Q: What does DFT (LDA) give for Zn3PbSSe3 (Pmm2)?
A: The cell volume per atom is 23.9 Å³ per atom.

Task: estimate the DFT-r2SCAN result for Zn2AgHf (F-43m).
Answer: λe-ph 0.484 and electron mean free path λ (300 K) 6.135 nm

Task: estimate the DFT (LDA) result for PtMo (Pmma).
Answer: electronic DOS in a window of about ±0.2 eV centered on the Fermi energy 0.732 states/eV per atom and average band velocity magnitude at EF 3.799 10⁵ m/s

Task: estimate the rVV10 result for Sb2S2Se (R-3m) (P = 3 GPa) (remark: without LO-TO splitting).
Answer: highest phonon wavenumber at q = 0 (without LO–TO splitting) 273 cm^-1

Q: What does PET-OMAD-S+D3(BJ) (machine-learned potential) give for VOCl2Br (C2/m)?
A: The lowest optical-branch frequency at the BZ center (negative for an imaginary mode) is -345.4 cm^-1.

Q: What does DFT-HSE06 give for GaCsAsH (P3m1)?
A: The highest phonon frequency at q = 0 for the cell used in the calculation is 1638 cm^-1.

Task: estimate the PBEsol+D3(BJ) result for Mg3CdSeTe3 (Amm2).
Answer: K0 43 GPa

Q: What does DFT-PBEsol give for LiCuGa2Se3S (Cm)?
A: The K0 is 57 GPa.

Q: What does HISS give for Cu3Ba2S5 (Cmmm) ((001) in-plane biaxial strain of +2%) (remark: doubtful: it relaxed to a cell whose proportions differ from the given one's by over 8%)?
A: The calculated Eg is 0.00 eV.

Q: What does DFT (LDA) give for SnHf2N (P63/mmc) (with the lattice vectors of Hf2GeN)?
A: The electronic DOS in a window of about ±0.2 eV centered on the Fermi energy is 0.366 states/eV per atom.

Q: What does MACE-MPA-0 (machine-learned potential) give for Zr2CaSrO6 (Imm2) (remark: without LO-TO splitting)?
A: The highest phonon wavenumber at q = 0 (without LO–TO splitting) is 742 cm^-1.

Q: What does PET-MAD-S 1.6+D3(BJ) (machine-learned potential) give for AuCsS2 (P4/mbm)?
A: The cell volume per atom is 28.7 Å³ per atom.

Task: estimate the SevenNet-0 (machine-learned potential) result for MgCN2 (R-3m) (+0.5% biaxial strain in the (11-20) plane).
Answer: cell volume per atom 11.3 Å³ per atom

Q: What does PET-OMAD-S (machine-learned potential) give for AuBa2N (R3m)?
A: The cell volume per atom is 27.1 Å³ per atom.

Task: estimate the DFT-r2SCAN result for SnFeCo2 (P4/mmm).
Answer: enthalpy of formation 0.00 eV atom⁻¹

Q: What does MACE-MPA-0 (machine-learned potential) give for PtRh4 (I4/m)?
A: The cell volume per atom is 14.4 Å³ per atom.

Task: estimate the DFT-r2SCAN result for ZnSc3O (Pm-3m).
Answer: enthalpy of formation -1.54 eV atom⁻¹

Task: estimate the r2SCAN+D3(BJ) result for Cd2SrF6 (P-31m).
Answer: calculated Eg 4.76 eV

Task: estimate the DFT-HSE06 result for Al2GeS (I-42d).
Answer: calculated Eg 1.76 eV

Task: estimate the HSE12s result for ZnPt2B (Imma).
Answer: calculated Eg 0.00 eV

Task: estimate the DFT-r2SCAN result for half-Heusler IrTiAs (F-43m) (P = 4 GPa) (remark: without LO-TO splitting).
Answer: highest phonon wavenumber at q = 0 (without LO–TO splitting) 267 cm^-1

Task: estimate the DFT-PBEsol result for CdZn3S2Se2 (P3m1).
Answer: cell volume per atom 22.1 Å³ per atom

Q: What does DFT-PBEsol give for SeO2 (Ima2)?
A: The calculated direct band gap is 3.116 eV.

Task: estimate the DFT-HSE06 result for Zn2GeSiSb3P (P1).
Answer: cell volume per atom 25.7 Å³ per atom